Simulation summary

According to PET-OMat-S (machine-learned potential), Ga$_{2}$Rh$_{4}$FeAg (P4/mmm, No. 123) has a volume of 14 Å³ per atom.